Simulation summary

crystal  case  method  remark  isotropic ¹⁴N hyperfine coupling a [MHz]  axial ¹⁴N hyperfine coupling b (A∥ = a + 2b) [MHz]
hexagonal boron nitride  Mg dopant on a B site paired with antisite B on the N sublattice, at the measured lattice, charge 0, spin 1/2, about C1 symmetry, nucleus: N with 3 B at 1.45 to 1.47 Å, 2.52 Å from the atom with the most spin  r²SCAN on HSE06 geometries  in a test radical the isotropic part was over 25% off the all-electron value  0.76  1.18